Calculated properties

r2SCAN gives rhombohedral La2MgNiO6 [R-3] a density of 6.66 g/cm³, an energy above competing phases of -45 meV/atom and a cohesive energy of 5.95 eV/atom.
HSE06 predicts that monoclinic AgPdO2 [P2/m] has a theoretical band gap of 1.22 eV.
PBEsol+DMFT at 600 K with a fixed double counting, paramagnetic gives tetragonal Li10Mn8Ni9Ge9 [I-4m2] (double counting: fixed, kelvin: 600) a paramagnet's gap by DMFT of 0.0 eV, a paramagnet's largest lasting local moment along one axis by DMFT of 3.5 μB and a largest instantaneous local moment along one axis by DMFT of 3.66 μB.
PBE+U gives cubic KNi2F6 [Fm-3m] a largest atomic moment of 1.59 μB, a magnetisation of 0.28 T, a size of the spin polarisation at Fermi level of 100 % and a lead of parallel spins over the best other order of 65 meV per magnetic atom.